First-principles data

DFT (PBEsol) gives O diffusion along the Σ5 (310)[001] symmetric tilt grain boundary in bcc W (remark: the same calculation in r2SCAN missed its lab check) an energy of the substitutional O above the most stable state of O there of 1.56 eV and an energy of the interstitial O above the most stable state of O there of 0.00 eV.